Calculated properties

PrGeO in R$\bar{3}$m, (10$\bar{1}$0) surface plane by DFT-r2SCAN -> surface energy σ 1.13 J m⁻²
In$_5$Pt$_2$Sc$_4$ in P2/m by DFT-r2SCAN -> heat of formation -0.80 eV per atom
Si$_2$TeSe$_2$ in Cc by r²SCAN+rVV10 -> lattice thermal conductivity κ$_a$ at room temperature from r2SCAN BTE calculations 0.64 W/(m K), κ$_{ph}$(300 K) parallel to b from the Peierls–Boltzmann equation at the r²SCAN level 0.72 W/(m K), lattice thermal conductivity κ$_L$ in the c direction at room temperature from the phonon BTE with the r2SCAN functional 0.74 W/(m K), phonon MFP at 50% of cumulative κ$_L$ at room temperature from the Boltzmann transport equation with r2SCAN 16.1 nm, lattice contribution to the thermal conductivity at room temperature (directional average, single isotope per element, r2SCAN + BTE) 0.70 W/(m K), 4ph scattering rate Γ$_{4ph}$ normalised by the total rate for heat-carrying modes at room temperature (BTE with r2SCAN force constants) 18.6 %
chalcopyrite MgSiP$_2$ in I$\bar{4}$2d by HSE06+D3 -> heat of formation -0.49 eV per atom